DFT results

tetragonal P42/nmc HfO2 co-doped with V on 6.25% of cation sites and N on 3.12% of anion sites, zero external stress, random alloy modelled by one Hf30V2O62N2 SQS by r2SCAN+rVV10 (remark: the tetragonal cell is distorted, and is tetragonal only on average) => CN_eff(N) 1.1, average length of bonds to N 1.710 Å
layered hexagonal AlN alloyed with Ca and Zr (4.17% and 4.17% of the cation sublattice, respectively), flat layers imposed, zero external stress, random alloy modelled by one Al44Ca2Zr2N48 SQS by r2SCAN+rVV10 => CN_eff(N) 4.5, average length of bonds to N 1.962 Å
zinc- and tantalum-codoped wurtzite AlN, with 16.7% and 8.33% of cation sites occupied, respectively, zero external stress, random alloy modelled by one Al36Zn8Ta4N48 SQS by r2SCAN+rVV10 => CN_eff(N) 3.9, average length of bonds to N 1.913 Å
wurtzite GaN with Mg on 8.33% of the cation sites and Nb on 4.17% of the cation sites, stress-free, one quasi-random Ga42Mg4Nb2N48 cell by r2SCAN+rVV10 => CN_eff(N) 4.0, average length of bonds to N 1.954 Å
strontium- and germanium-codoped wurtzite GaN, with 25% and 25% of cation sites occupied, respectively, zero external stress, random alloy modelled by one Ga24Sr12Ge12N48 SQS by r2SCAN+rVV10 => CN_eff(N) 3.0, average length of bonds to N 1.935 Å
(Ca, O)-codoped rock-salt Al0.67Sc0.33N with 8.33% of the cations replaced by Ca and 8.33% of the anions by O, zero external stress, random alloy modelled by one Al28Sc16Ca4N44O4 SQS by r2SCAN+rVV10 => CN_eff(N) 5.5, average length of bonds to N 2.106 Å, CN_eff(O) 4.7, average length of bonds to O 2.106 Å
wurtzite GaN with Li on 2.08% of the cation sites and Si on 4.17% of the cation sites, stress-free, one quasi-random Ga45Si2LiN48 cell by r2SCAN+rVV10 => CN_eff(N) 3.9, average length of bonds to N 1.932 Å
layered hexagonal AlN alloyed with Ca and Hf (4.17% and 4.17% of the cation sublattice, respectively), flat layers imposed, zero external stress, random alloy modelled by one Al44Ca2Hf2N48 SQS by r2SCAN+rVV10 => CN_eff(N) 4.5, average length of bonds to N 1.962 Å
Zn/Hf co-doped zinc-blende AlN (4.17% Zn and 4.17% Hf, as fractions of cation sites), zero external stress, random alloy modelled by one Al44Zn2Hf2N48 SQS by r2SCAN+rVV10 => CN_eff(N) 3.9, average length of bonds to N 1.901 Å
wurtzite Al0.75Sc0.25N carrying Be on the cation sublattice at 4.17% site occupancy and O on the anion sublattice at 4.17% site occupancy, zero external stress, random alloy modelled by one Al34Sc12Be2N46O2 SQS by r2SCAN+rVV10 => CN_eff(N) 3.8, average length of bonds to N 1.917 Å, CN_eff(O) 2.9, average length of bonds to O 1.841 Å
wurtzite Al0.75Sc0.25N with 16.7% Ga on the cation sublattice, (0001) film, 0% epitaxial strain, one Al28Sc12Ga8N48 SQS supercell by r2SCAN+rVV10 => CN_eff(N) 3.8, average length of bonds to N 1.939 Å
wurtzite Al0.83Sc0.17N with 12.5% Y on the cation sublattice, zero external stress, random alloy modelled by one Al34Sc8Y6N48 SQS by r2SCAN+rVV10 => CN_eff(N) 3.7, average length of bonds to N 1.946 Å
Al0.75Sc0.25N, layered hexagonal, buckling suppressed by constraint, Y dopant on 8.33% of cation sites, zero external stress, random alloy modelled by one Al32Sc12Y4N48 SQS by r2SCAN+rVV10 => CN_eff(N) 4.4, average length of bonds to N 2.019 Å
calcium- and hafnium-codoped wurtzite GaN, with 12.5% and 12.5% of cation sites occupied, respectively, zero external stress, random alloy modelled by one Ga36Ca6Hf6N48 SQS by r2SCAN+rVV10 => CN_eff(N) 3.7, average length of bonds to N 1.980 Å
layered hexagonal AlN alloyed with Mg and Ta (25% and 12.5% of the cation sublattice, respectively), flat layers imposed, on a wurtzite-phase (0001) template at 0% epitaxial strain, single quasirandom Al30Mg12Ta6N48 supercell by r2SCAN+rVV10 => CN_eff(N) 3.8, average length of bonds to N 1.891 Å
wurtzite AlN with Ca on 16.7% of the cation sites and Hf on 16.7% of the cation sites, (0001) film at +1% biaxial strain, one quasi-random Al32Ca8Hf8N48 cell by r2SCAN+rVV10 => CN_eff(N) 3.5, average length of bonds to N 1.953 Å
zincblende Al0.67Sc0.33N with 4.17% In cation substitution, zero external stress, random alloy modelled by one Al30Sc16In2N48 SQS by r2SCAN+rVV10 => CN_eff(N) 3.8, average length of bonds to N 1.957 Å
wurtzite Al0.75Sc0.25N with 16.7% Y on the cation sublattice, (0001) film, +3% epitaxial strain, one Al28Sc12Y8N48 SQS supercell by r2SCAN+rVV10 => CN_eff(N) 3.6, average length of bonds to N 1.998 Å
zinc blende Al0.75Sc0.25N doped with Zr on 6.25% of cation sites, charge-compensated by cation vacancies on 2.08% of cation sites, zero external stress, random alloy modelled by one Al32Sc12Zr3N48 SQS by r2SCAN+rVV10 => CN_eff(N) 3.8, average length of bonds to N 1.947 Å
Be/Hf co-doped zinc-blende AlN (4.17% Be and 4.17% Hf, as fractions of cation sites), zero external stress, random alloy modelled by one Al44Be2Hf2N48 SQS by r2SCAN+rVV10 => CN_eff(N) 4.0, average length of bonds to N 1.894 Å
monoclinic (P21/c) Hf0.5Zr0.5O2 with N on 3.12% of the anion sites and compensating vacancies on 1.56% of the O sites, stress-free, one quasi-random Hf16Zr16O61N2 cell by r2SCAN+rVV10 => CN_eff(N) 3.8, average length of bonds to N 2.132 Å
wurtzite AlN with Zn on 16.7% of the cation sites and Zr on 16.7% of the cation sites, (0001) film at -1% biaxial strain, one quasi-random Al32Zn8Zr8N48 cell by r2SCAN+rVV10 => CN_eff(N) 3.8, average length of bonds to N 1.930 Å
Al0.75Sc0.25N, layered hexagonal, buckling suppressed by constraint, Hf dopant on 18.8% and compensating V_cation on 6.25% of cation sites, zero external stress, random alloy modelled by one Al24Sc12Hf9N48 SQS by r2SCAN+rVV10 => CN_eff(N) 4.1, average length of bonds to N 2.024 Å
layered hexagonal (held flat) GaN with Ca on 4.17% of the cation sites and Si on 4.17% of the cation sites, stress-free, one quasi-random Ga44Ca2Si2N48 cell by r2SCAN+rVV10 => CN_eff(N) 3.6, average length of bonds to N 1.945 Å
B1-phase Al0.75Sc0.25N with In occupying 8.33% of cation sites, zero external stress, random alloy modelled by one Al32Sc12In4N48 SQS by r2SCAN+rVV10 => CN_eff(N) 5.7, average length of bonds to N 2.099 Å
wurtzite Al0.67Sc0.33N carrying Mg on the cation sublattice at 4.17% site occupancy and O on the anion sublattice at 4.17% site occupancy, zero external stress, random alloy modelled by one Al30Sc16Mg2N46O2 SQS by r2SCAN+rVV10 => CN_eff(N) 3.8, average length of bonds to N 1.947 Å, CN_eff(O) 3.8, average length of bonds to O 1.995 Å
wurtzite Al0.75Sc0.25N carrying Be on the cation sublattice at 8.33% site occupancy and O on the anion sublattice at 8.33% site occupancy, zero external stress, random alloy modelled by one Al32Sc12Be4N44O4 SQS by r2SCAN+rVV10 => CN_eff(N) 3.7, average length of bonds to N 1.904 Å, CN_eff(O) 2.8, average length of bonds to O 1.829 Å
layered hexagonal (held flat) Al0.67Sc0.33N with B on 4.17% of the cation sites, stress-free, one quasi-random Al30Sc16B2N48 cell by r2SCAN+rVV10 => CN_eff(N) 4.0, average length of bonds to N 1.953 Å
layered hexagonal AlN alloyed with Ca and Si (8.33% and 8.33% of the cation sublattice, respectively), flat layers imposed, zero external stress, random alloy modelled by one Al40Ca4Si4N48 SQS by r2SCAN+rVV10 => CN_eff(N) 4.4, average length of bonds to N 1.950 Å
Ca/Ta co-doped zinc-blende GaN (33.3% Ca and 16.7% Ta, as fractions of cation sites), zero external stress, random alloy modelled by one Ga24Ca16Ta8N48 SQS by r2SCAN+rVV10 => CN_eff(N) 3.1, average length of bonds to N 1.993 Å
layered hexagonal AlN alloyed with Mg and Ta (16.7% and 8.33% of the cation sublattice, respectively), flat layers imposed, zero external stress, random alloy modelled by one Al36Mg8Ta4N48 SQS by r2SCAN+rVV10 => CN_eff(N) 4.6, average length of bonds to N 1.979 Å
zincblende Al0.83Sc0.17N with 16.7% Y cation substitution, zero external stress, random alloy modelled by one Al32Sc8Y8N48 SQS by r2SCAN+rVV10 => CN_eff(N) 3.7, average length of bonds to N 1.963 Å